Calculated properties

r2SCAN gives CaPbAc2O6 (space group P2_1/c) a distance to the next valence band of 0.08 eV.